Simulation summary

rubidium tin fluoride (Rb2SnF6) [#164] by PBE → calculated density 4.085 g/cm³, average nearest-neighbor distance ⟨dNN⟩ 2.232 Å, a-axis length 6.185 Å, unit cell dimension c 4.952 Å, mean bond length between the Sn site and its 6 nearest neighbours 2.010 Å